Calculated properties

revTPSS gives zinc-blende cadmium(II) selenide a relative energy vs. the wurtzite polymorph of 1.93 meV per atom.